Formula & System & Functional & Remark & Zn 1s binding energy shift in the initial-state approximation, relative to the Zn mean in the pristine film [eV] & Initial-state Zn 1s core-level shift (CLS) from the same atom's binding energy in the pristine structure [eV] \\
\hline
non-crystalline In–Ga–Zn oxide with [In]:[Ga]:[Zn] = 1:3:6 & Zn atom (bonded to 4 O; 3.85 Å from the defect) at interstitial H (charge +1; as a hydroxyl; nearest metals Zn at 2.5 Å, Zn at 2.5 Å, Zn at 2.6 Å, Ga at 3.1 Å and In at 3.6 Å) & r2SCAN meta-GGA & not checked against measurements; a learned potential made the glass; includes a lasting rearrangement of the glass; without the cell's charged background, about 0.2 eV higher per unit of positive charge; with the core hole its sign may differ & -0.36 & 0.06 \\
amorphous indium-zinc oxide (1:1 In:Zn) & Zn atom (bonded to 4 O; 3.64 Å from the defect) at interstitial H (charge -1; as H on metal; nearest metals In at 1.8 Å, In at 2.7 Å, Zn at 2.9 Å, In at 2.9 Å and Zn at 3.5 Å) & r2SCAN meta-GGA & not checked against measurements; a learned potential made the glass; the structure isn't a minimum in HSE06; usually not the lowest form at this charge; without the cell's charged background, about 0.2 eV higher per unit of positive charge; with the core hole its sign may differ & -0.35 & 0.01 \\
amorphous gallium-zinc oxide (2:1 Ga:Zn) & Zn atom (bonded to 3 O; to 4 O without the defect; 2.58 Å from the defect) at an O vacancy (charge 0; the missing O was bonded to 2 Ga and 1 Zn; nearest metals Ga at 1.5 Å, Ga at 1.7 Å, Zn at 2.6 Å, Zn at 3.2 Å and Ga at 3.6 Å) & r2SCAN meta-GGA & not checked against measurements; a learned potential made the glass; with the core hole its sign may differ & 0.92 & 0.78 \\
amorphous Ga-Zn oxide (Ga:Zn = 1:2) & Zn atom (with a share of the trapped electrons; neighbours O at 1.93, 2.02 and 2.17 Å; nearest metal Zn at 2.43 Å; 1.61 Å from the defect) at an O vacancy with one H 2.6 Å away (charge -1; as H on metal; the missing O was bonded to 4 Zn; the metals nearest to the vacant site are Zn at 1.5 Å, Zn at 1.6 Å, Zn at 1.8 Å, Zn at 2.1 Å and Zn at 3.5 Å) & r2SCAN meta-GGA & not checked against measurements; a learned potential made the glass; metals trap two of the electrons, and in HSE06 such forms are almost never as stable as charge +1; without the cell's charged background, about 0.2 eV higher per unit of positive charge; with the core hole its sign may differ & 0.56 & 0.65 \\
amorphous InGaZnO4 (cooled at 3 K/ps) & Zn atom (bonded to 5 O; 3.57 Å from the defect) at interstitial H (charge +1; as a hydroxyl; nearest metals Ga at 2.4 Å, Zn at 2.5 Å, In at 2.9 Å, Zn at 3.0 Å and Ga at 3.3 Å) & r2SCAN meta-GGA & not checked against measurements; a learned potential made the glass; without the cell's charged background, about 0.2 eV higher per unit of positive charge; with the core hole its sign may differ & -0.11 & 0.01 \\
amorphous gallium-zinc oxide (1:5 Ga:Zn) & Zn atom (bonded to 4 O; 3.84 Å from the defect) at an O vacancy with one H 2.1 Å away (charge -1; as H on metal; the missing O was bonded to 1 Ga and 2 Zn; the metals nearest to the vacant site are Ga at 1.4 Å, Zn at 1.7 Å, Zn at 1.7 Å, Zn at 2.9 Å and Ga at 3.2 Å) & r2SCAN meta-GGA & not checked against measurements; a learned potential made the glass; metals trap two of the electrons, and in HSE06 such forms are almost never as stable as charge +1; without the cell's charged background, about 0.2 eV higher per unit of positive charge; with the core hole its sign may differ & -0.34 & -0.01 \\
amorphous In-Ga-Zn oxide (In:Ga:Zn = 2:1:3) & Zn atom (bonded to 4 O; 2.77 Å from the defect) at interstitial H (charge -1; as H on metal; nearest metals Zn at 1.7 Å, Zn at 1.9 Å, Zn at 2.5 Å, Zn at 2.8 Å and Zn at 3.1 Å) & r2SCAN meta-GGA & not checked against measurements; a learned potential made the glass; usually not the lowest form at this charge; includes a lasting rearrangement of the glass; without the cell's charged background, about 0.2 eV higher per unit of positive charge; with the core hole its sign may differ & 0.20 & -0.06 \\
amorphous indium-zinc oxide (1:5 In:Zn) & Zn atom (bonded to 4 O; 3.21 Å from the defect) at interstitial H (charge -1; as a hydroxyl; nearest metals Zn at 2.5 Å, Zn at 2.5 Å, Zn at 2.6 Å, Zn at 2.7 Å and In at 2.9 Å) & r2SCAN meta-GGA & not checked against measurements; a learned potential made the glass; it may ionize in a larger cell; metals trap two of the electrons, and in HSE06 such forms are almost never as stable as charge +1; includes a lasting rearrangement of the glass; without the cell's charged background, about 0.2 eV higher per unit of positive charge; with the core hole its sign may differ & -0.14 & -0.04 \\
non-crystalline In–Ga–Zn oxide with [In]:[Ga]:[Zn] = 5:1:3 & Zn atom (bonded to 4 O; 3.83 Å from the defect) at an O vacancy with one H 3.8 Å away (charge -1; as H on metal; the missing O was bonded to 1 Ga and 2 Zn; the metals nearest to the vacant site are In at 1.6 Å, In at 1.8 Å, Zn at 1.9 Å, Zn at 3.5 Å and In at 3.6 Å) & r2SCAN meta-GGA & not checked against measurements; a learned potential made the glass; it may ionize in a larger cell; metals trap two of the electrons, and in HSE06 such forms are almost never as stable as charge +1; without the cell's charged background, about 0.2 eV higher per unit of positive charge; with the core hole its sign may differ & 0.03 & -0.15 \\
amorphous indium-zinc oxide (1:2 In:Zn) & Zn atom (bonded to 4 O; 3.62 Å from the defect) (the higher in shift of 2 such) at interstitial H (charge -1; as H on metal; nearest metals Zn at 1.7 Å, Zn at 1.7 Å, Zn at 2.6 Å, Zn at 2.7 Å and Zn at 2.9 Å) & r2SCAN meta-GGA & not checked against measurements; a learned potential made the glass; usually not the lowest form at this charge; includes a lasting rearrangement of the glass; without the cell's charged background, about 0.2 eV higher per unit of positive charge; with the core hole its sign may differ & -0.30 & 0.01 \\
amorphous In-Ga-Zn oxide (In:Ga:Zn = 1:1:2) & Zn atom (bonded to 4 O; 2.51 Å from the defect) at interstitial H (charge -1; as a hydroxyl; nearest metals Zn at 2.4 Å, Zn at 2.5 Å, Zn at 2.5 Å, Ga at 2.5 Å and Zn at 2.9 Å) & r2SCAN meta-GGA & not checked against measurements; a learned potential made the glass; it may ionize in a larger cell; metals trap two of the electrons, and in HSE06 such forms are almost never as stable as charge +1; without the cell's charged background, about 0.2 eV higher per unit of positive charge; with the core hole its sign may differ & 0.06 & 0.61 \\
non-crystalline In–Ga–Zn oxide with [In]:[Ga]:[Zn] = 2:3:1 & Zn atom (bonded to 5 O; to 4 O without the defect; 2.34 Å from the defect) at interstitial H (charge -1; as a hydroxyl; nearest metals Zn at 2.3 Å, Zn at 2.4 Å, In at 2.6 Å, Ga at 2.6 Å and Ga at 2.7 Å) & r2SCAN meta-GGA & not checked against measurements; a learned potential made the glass; metals trap two of the electrons, and in HSE06 such forms are almost never as stable as charge +1; includes a lasting rearrangement of the glass; without the cell's charged background, about 0.2 eV higher per unit of positive charge; with the core hole its sign may differ & 0.22 & 0.06 \\